Calculated properties

With r²SCAN+rVV10, we obtain for the (103) chalcopyrite ZnSnSb$_2$ surface a γ$_{surf}$ of 0.72 J/m^2. Calculations on MgZrRh in P4/nmm, tetragonal with Meep, on r²SCAN yield a contrast for dense lines and spaces on the mask of 92.8 % and a mask's best-focus shift between two pitches of 11.3 nm.